Simulation summary

Hf3NNi (space group Cmcm, orthorhombic); PBEsol; compression modulus 186 GPa
Hf2GeTiO8 (space group Cmmm); PBEsol; compression modulus 229 GPa
CoRh5 (space group P4/mmm, tetragonal); PET-OMat-S (machine-learned potential); compression modulus 196 GPa
MoRuV2 (space group P4/mmm, tetragonal); PBEsol; compression modulus 263 GPa
Pt3V2 (space group I4/mmm, tetragonal); MACE-MPA-0 (machine-learned potential); compression modulus 235 GPa
Al5N2P2Sb (space group R3m); PET-OMat-S (machine-learned potential); compression modulus 83 GPa
AlBeInSe2Te2 (space group C2, monoclinic); MACE-MPA-0 (machine-learned potential); compression modulus 40 GPa
chalcopyrite silver gallium disulfide; PBEsol; compression modulus 72 GPa; vs experimental value: bulk modulus = 67 GPa (chalcopyrite)
Rb4KH5 (space group R-3m); PBEsol; compression modulus 13 GPa
AgC2CuN2O2 (space group C2/m, monoclinic); LDA; compression modulus 30 GPa
Au2CdPbS2Se2 (space group Fmm2, orthorhombic); PBEsol; compression modulus 60 GPa
GeNiRh2 (space group P4/mmm, tetragonal); PBEsol; compression modulus 240 GPa
ScAlN2 (space group P3m1); PBEsol; compression modulus 162 GPa
TiZnZr (space group I4mm, tetragonal); PBEsol; compression modulus 112 GPa
I6NaRbTe (space group P312, trigonal); PBEsol; compression modulus 7 GPa
LaPPt (space group P63/mmc, hexagonal); SevenNet-0 (machine-learned potential); compression modulus 114 GPa
AgAuCs2Te2 (space group P-6m2, hexagonal); HSE06; compression modulus 26 GPa
HITeZr (space group R3m, rhombohedral); SevenNet-0+D3(BJ) (machine-learned potential); compression modulus 34 GPa
LaS2Y (space group P4/mmm, tetragonal); HISS; compression modulus 95 GPa
AlRh7 (space group Fm-3m, cubic); PBEsol; compression modulus 274 GPa
ordered Ti2Ni2InSb0.5P0.5 (space group I-4, tetragonal); PET-OMat-S+D3(BJ) (machine-learned potential); compression modulus 136 GPa
Pd2PtSn (space group P4/mmm, tetragonal); PBEsol; compression modulus 196 GPa
MgHgCdS3 (space group Imm2); PBEsol; compression modulus 59 GPa
AgAlSTe (space group Cc); PBEsol; compression modulus 59 GPa
ordered Hf0.5Zr1.5Pd (space group P4mm, tetragonal); HSE06; compression modulus 131 GPa
BHfRu3 (space group Pm-3m, cubic); HSE06; compression modulus 270 GPa
LiSbSr (space group P4/nmm, tetragonal); PET-MAD-S 1.6 (machine-learned potential); compression modulus 35 GPa
As6BaCa3Sr2 (space group R32, rhombohedral); BEEF-vdW; compression modulus 38 GPa
SnCoGe (space group F-43m); SOGGA; compression modulus 127 GPa
AuPd2Sc2Zn (space group Amm2, orthorhombic); PBEsol; compression modulus 130 GPa
CoNiRuSc3 (space group I4/mmm, tetragonal); PBEsol; compression modulus 136 GPa
Al5InP6 (space group C222, orthorhombic); PBEsol; compression modulus 83 GPa